Computed values

DFT-r2SCAN predicts that tetragonal TaNbGe (I4mm) (on the lattice of TaNbSn) has a phonon-induced electrical resistivity parallel to the basal plane at room temperature of 40.74 uOhm cm, a ρ_c (phonon-limited, 300 K) of 27.45 uOhm cm, an electron-phonon coupling parameter of 0.486 and an average distance an electron travels between collisions at room temperature of 4.974 nm.

DFT-r2SCAN gives hexagonal La₂AgCuSi₂ (P6̄m2) (remark: doubtful) a phonon-induced electrical resistivity parallel to the basal plane at room temperature of 45.07 uOhm cm, a ρ_c (phonon-limited, 300 K) of 429.8 uOhm cm, an electron-phonon coupling parameter of 0.260 and an average distance an electron travels between collisions at room temperature of 8.974 nm.